DFT results

r2SCAN+SOC gives holes in Sr4Al6O12Te (I-43m) (remark: The holes are so heavy that they may hop rather than move in bands, which the calculation assumes) a highest power factor over relaxation time (300 K) of 6.9 ×10¹⁰ W/(m K² s), a highest power factor over relaxation time (600 K) of 5.2 ×10¹⁰ W/(m K² s) and a highest power factor over relaxation time (900 K) of 3.8 ×10¹⁰ W/(m K² s).

HSE06+SOC predicts that negative charge carriers (e⁻) in Sr3Lu4O9 (R3) has a highest power factor over relaxation time (300 K) of 2.7 ×10¹⁰ W/(m K² s), a highest power factor over relaxation time (600 K) of 7.2 ×10¹⁰ W/(m K² s) and a highest power factor over relaxation time (900 K) of 13 ×10¹⁰ W/(m K² s).

r2SCAN meta-GGA predicts that HfGa2-type TiAl2 (at a temperature of 300 K) has a median free path (heat carriers) of 26 nm, a median speed (heat carriers) of 3.6 km/s and a median lifetime (heat carriers) of 9.1 ps.

r2SCAN meta-GGA predicts that MgZnSi2As4 (I-4) has a rms displacement along one axis at 0 K (Mg) of 0.059 Å, a rms displacement along one axis at 0 K (Zn) of 0.049 Å, a rms displacement along one axis at 0 K (Si) of 0.049 Å and a rms displacement along one axis at 0 K (As) of 0.042 Å.